| Compound | Symmetry | System | Theory | Remark | Result |
|---|---|---|---|---|---|
| CdI2 | - | sheet | LDA | - | electron affinity 4.01 eV |
| PtNiSi2 | Pmc21 | -3% biaxial strain parallel to (100) | PBE | - | maximum first-shell bond length around silicon 2.769 Å; strain along the (100) plane normal 3.378 % |
| FeNiB2 | Amm2 | - | r²SCAN | - | net magnetization 0.35 μ_B/atom |
| ordered ZnS0.5Se0.5 | F-43m | - | PBE+D3 | doubtful: it includes the strain energy of another functional's geometry | E − E(P-4m2 ordering) 3.032 meV atom⁻¹ |
| ordered Sn0.1Si0.4Ge0.5 | R3m | +2% biaxial strain in (11-20), no Poisson relaxation | MACE-MPA-0 (machine-learned potential) | - | E(ε) − E(0) 9.563 meV atom⁻¹; average in-plane normal stress (+ tensile, − compressive) 3.142 GPa |
| ordered Al0.5Ga0.5N | P3m1 | - | GW (G₀W₀@PBEsol) | - | calculated band gap 4.05 eV |
| beta-quartz GeO2 | P6222 | - | revPBE | - | average electron effective mass 0.50 mₑ |
| zinc-blende SnSb | - | - | SevenNet-0 (machine-learned potential) | - | formation enthalpy 0.01 eV atom⁻¹ |